* monoclinic SnAu2Ag4In5 (Cm): GGA-PBE (remark: doubtful: it includes the strain energy of another functional's geometry) energy of mixing from Au3Ag4In5 and Sn3Ag4In5 in the Cm structure 28.78 meV/atom